| compound | symmetry | system | method | remark | result |
|---|---|---|---|---|---|
| CsCl-type AgLi | Pm-3m | (001)-oriented single crystal, current direction [100], completely diffuse boundary scattering at the surfaces | r2SCAN + a Boltzmann size-effect model | not checked against measurements; its bulk resistivity comes from a calculation that missed its lab check | 295 K resistivity of a square nanowire, 5 nm × 5 nm cross-section 21.7 μΩ cm; 295 K resistivity of a square nanowire, 10 nm × 10 nm cross-section 14.5 μΩ cm; 295 K resistivity of a square nanowire, 20 nm × 20 nm cross-section 11.0 μΩ cm |
| initially bare amorphous InGaZnO4, after adsorbing 3.4 H per nm² | - | reaction 1/2 H2(g) → H(surface), 1.16 nm² cell | RPBE//r2SCAN+rVV10 | not checked against measurements; a rebuilt layer, which a real surface needn't reach; one patch of a glass that a learned potential made | mean differential reaction energy over the range from zero to this coverage -0.71 eV |
| reaction of the In2O3 model cluster In(OH)2(H2O)-OIn(OH)2(H2O) with two molecules of HF in water that breaks the In–O bond | - | explicit solvation by 3 extra waters, 1 molar etchant in preassociated form, bond from metal to entering group formed first | ωB97M-V/SMD//B3LYP-D4 | this method missed its lab check; includes the metal's uptake of water; the metal may hold too few waters; forms with a further bridge, which can be much lower, were left out | free energy of the pre-reaction complex with respect to the isolated reactants at 25 °C -78.5 kJ/mol; ΔG at 25 °C from the separated reactants to the first transition state (In–F bond formation with hydrogen transfer) -59.3 kJ/mol; ΔG of the intermediate vs. separated reactants (bond intact, new ligand other than H2O on the metal, 25 °C) -112.1 kJ/mol; ΔG(isolated reactants → transition state 2) for cleavage of the In–O bond at 25 °C -70.3 kJ/mol; relative free energy of the product complex (PC) at 25 °C, with the sum of the isolated reactants set to zero -87.4 kJ/mol |
| amorphous SiO2 surface with a free OH density of 1.4 nm⁻² | - | one impact of a neutral 25 eV Ar atom, incident along the normal, aimed at a point 0.1 Å from the highest Si atom, on a line that passes 1.28 Å from O at the top and 1.96 Å from H 0.1 Å above the top, slab at 0 K, depths below the host's highest atom, negative above it | r2SCAN molecular dynamics | one trajectory, not a mean; a learned potential made the glass | E_kin of the slab at 1.2 fs 0.00 eV; E_kin of the slab at 7.1 fs 0.00 eV; E_kin of the slab at 13.1 fs 0.05 eV; E_kin of the slab at 19.4 fs 1.23 eV; E_kin of the slab at 28.3 fs 7.78 eV; E_kin of the slab at 49.3 fs 11.06 eV |
| clean W(100) surface | - | one impact of a neutral 25 eV He atom, incident along the normal, on a line that passes 1.08 Å from W at the top and 1.44 Å from W 1.5 Å below the top, slab at 0 K, at the moment of the greatest force on the projectile | r2SCAN molecular dynamics | one trajectory, not a mean | net force on the projectile 66.1 eV/Å; d(projectile–nearest W) 1.08 Å; height of the topmost host atom minus that of the projectile 0.47 Å; projectile kinetic energy Ek 5.88 eV |
| an extra Ru atom in amorphous sp²-bonded BN | - | mean over cells' lowest sites | HSE06 on r2SCAN geometries | not checked against measurements; the glass is a bond-switching model; this method may prefer other sites | charge-state transition level (2+/1+) referenced to the VBM 0.60 eV; charge-state transition level (1+/0) referenced to the VBM 1.64 eV |
| the reaction N2H4* → NH2NH* + H* on Ir(111) precovered with 7.8 NH per nm² | - | 1.03 nm² cell | rev-vdW-DF2 | not checked against measurements; the layer rearranges into a higher form than its reference, and a lower one may exist | ΔE of reaction with adsorbates at infinite separation -0.01 eV |
| wurtzite-type GaN with lanthanum substituted on 8.33% of the cation sites | - | (0001)-oriented film at +3% biaxial strain, single Ga44La4N48 special quasirandom structure, monodomain | r2SCAN+rVV10 | not checked against measurements | piezoelectric stress coefficient e33 1.29 C/m2; piezoelectric stress coefficient e31 -0.20 C/m2; piezoelectric stress coefficient e15 -0.19 C/m2; e31,eff of a substrate-clamped thin film -0.59 C/m2 |
| interstitial H inside the layer in free-standing monolayer 2H-WSe2 | - | - | HSE | - | most stable charge state for EF at midgap 1 e; stable charge state, max. 1 e; most negative stable charge state 0.00 e |
| rearranged form of fluorinated β-Ga2O3(010), with terminal F and bridging F, after replacing 1.5 O per nm² by 2 F each | - | surface unit cell of 1.37 nm² | rev-vdW-DF2//r2SCAN+rVV10 | - | surface-modification-induced change in vacuum level relative to the electrostatic potential at the slab center -0.24 eV |
| Ca5Ir | Pnma | r2SCAN structure, axes c < a < b | r²SCAN | - | ρ₀λ product along a (constant mean free path approximation) 29.7 ×10⁻¹⁶ Ω m²; product of bulk resistivity and electron mean free path for current along b, with constant mean free path 31.5 ×10⁻¹⁶ Ω m²; ρ₀λ product along c (constant mean free path approximation) 29.1 ×10⁻¹⁶ Ω m²; resistivity scaling figure of merit ρλ (constant-λ approximation, from orientation-averaged σ) 30.1 ×10⁻¹⁶ Ω m² |
| silicon | - | boron–vacancy pair, charge -1, spin 1, about C3v symmetry, nucleus: Si with 4 Si at 2.36 to 2.37 Å, 2.37 Å from the atom with the most spin, mean of 6 alike | HSE | the isotropic part lacks core polarization | isotropic hyperfine constant a(²⁹Si) -10.9 MHz; axial component b of the ²⁹Si hyperfine tensor (A∥ = a + 2b) -2.24 MHz |
| NH2- and NH-covered beta-phase Si3N4(0001) (6.0 and 6.0 per nm², respectively) | - | C atom (in C5H13O2Si; bonded to 2 H, C and Si) of the adsorbed product of the step N-H* + Si(nPr)(OMe)3 → N-Si(nPr)(OMe)2* + MeOH, surface concentration Γ = 0.67 nm⁻² | PBEsol ΔSCF on r2SCAN+rVV10 geometries | its lab check passed, but had no case like this; the product may have lower forms | C 1s core-level binding energy (CLBE, from the surface's pre-adsorption vacuum level, aligned to one measured peak) 288.56 eV |
| 180°-twisted (antiparallel) HfSe2 bilayer whose stacking slides from AbC AcB to AbC BaC | - | vertical pressure Pz = 2 GPa, site labels in bottom-up order, uppercase anions | DFT-LDA | not checked against measurements | 2D elastic tensor component C11 of one layer 75.6 N/m; 2D elastic tensor component C12 of one layer 14.1 N/m |
| substrate-free HfO2 film with a thickness of 12 cation layers, cut parallel to the (101) plane of the polar Pca21 crystal | - | polarization along c, per 36 Å² cell: 3 H2O on each side, 1 H⁺ removed from the positive side and added to the negative side | r2SCAN+rVV10 | not checked against measurements | distance between cation planes 7 and 8, counting from the positively polarised side 1.810 Å; distance between cation planes 8 and 9, counting from the positively polarised side 1.814 Å; distance between cation planes 9 and 10, counting from the positively polarised side 1.808 Å; distance between cation planes 10 and 11, counting from the positively polarised side 1.820 Å; distance between cation planes 11 and 12, counting from the positively polarised side 1.776 Å |
| the aqueous conversion of [LaF(OH)(H2O)6]⁺ (distorted dodecahedral, singlet) to [LaF(OH)(H2O)4]⁺ (octahedral, singlet) | - | balanced by liquid water | r2SCAN-D4/SMD//B3LYP-D4 with no outer waters | not checked against measurements | standard ΔG at 25 °C -2.1 kJ/mol |
| gas-phase dissociative electron attachment e⁻ + PO(OMe) → PO⁻ + OCH3 | - | - | B2GP-PLYP-D3(BJ)//ωB97X-D3(BJ) | not checked against measurements | thermochemical threshold at 0 K 3.20 eV |
| the gas-phase dissociative electron attachment e⁻ + Ga(SH) → Ga⁻ + SH | - | - | CCSD(T)//ωB97X-D3(BJ) | not checked against measurements; an atom's spin-orbit lowering may be too small | thermochemical threshold at 0 K 3.28 eV |
| aluminum nitride | - | missing aluminum atom next to nitrogen-site carbon, defect charge of -2 | r²SCAN | such values missed their lab check, which had only other elements | ΔEB(Al 2p) relative to the perfect crystal (initial state, mean of 3 atoms 2.3 Å from the defect centre) -1.13 eV; ΔEB(Al 2p) relative to the perfect crystal (initial state, mean of 5 atoms 3.3 Å from the defect centre) -1.32 eV; ΔEB(Al 2p) relative to the perfect crystal (initial state, mean of 2 atoms 3.8 Å from the defect centre) -1.17 eV; initial-state Al 2p core-level binding-energy shift relative to the perfect crystal (single atom 3.9 Å from the defect center, lower value of the 2 inequivalent sites at that distance) -1.18 eV; initial-state chemical shift of the aluminum 2p binding energy, referenced to the perfect lattice, for the atom with the higher value of 2 distinct kinds lying 3.9 Å from the centre of the defect -0.52 eV |
| thermal ALD of NiSi2 on Si-terminated NiSi2(111) from Ni(CH2CHCH2)Cp, then SiH4, then H2 | - | doses: 10 Pa for 2 s then 100 Pa for 10 s then 100 Pa for 10 s, with 5 s purges | a mean-field microkinetic model on rev-vdW-DF2 (worse than guessing on published processes) | this model missed its lab check; growth from the precursor alone may be false; the model has no sink for the precursor's carbon, so any that stays limits growth; self-limited growth, off the film's composition, with solid C favoured | net growth per cycle of nickel at a deposition temperature of 300 °C 3.6 atoms/nm²; net growth per cycle of silicon at a deposition temperature of 300 °C 1.8 atoms/nm² |
| ZnF2 surface with (110) orientation | - | top Zn atom (originally bonded to 5 F) carrying 1 PMe3, surface unit cell of 1.65 nm² | r2SCAN+rVV10 | - | Bader charge q of the zinc atom 1.33 e; sum of the Bader charges of the ligands 0.35 e; displacement of the Zn atom away from the surface 0.27 Å; shortest Zn–surface bond length 2.08 Å; number of bonds still linking the Zn atom to the surface 5 |
| SiMe3Cl adsorbed on bare Si0.5Ge0.5(100), with buckled dimers (p(2×2)) | - | undissociated, 0.82 molecules/nm² | ωB97M-V//r2SCAN+rVV10 | the same calculation in r2SCAN+rVV10 missed its lab check; one random arrangement of the alloy; at best metastable, as a reacted form is lower in r2SCAN+rVV10 | ΔE_ads (negative means binding) -0.85 eV |
| one Br atom on free-standing monolayer h-BN with a four-atom hole (one N and its three neighbours) whose 6 rim atoms are replaced by O | - | - | r2SCAN+rVV10 | r2SCAN+rVV10 missed the one such barrier measured; the atom probably desorbs more easily than it passes | activation energy for crossing the sheet from the site where it lands 1.71 eV |
| the reaction RuOF* → RuO* + F* on Ru(0001) precovered with 5.9 I per nm² | - | 1.02 nm² cell | r2SCAN+rVV10//rev-vdW-DF2 | the same calculation in rev-vdW-DF2 missed its lab check on clean surfaces' barriers; the barrier may be too low, as DFT didn't follow the whole path | activation energy (Ea) relative to the adsorbed reactant state 0.73 eV; reverse activation barrier from the separately adsorbed products 1.15 eV; TS energy shift, covered minus clean surface, gas-referenced 0.99 eV |